Calculated properties

At the PBE+U level, Sr4Mg3FeF16 in Cm shows a formation enthalpy of -3.87 eV/atom.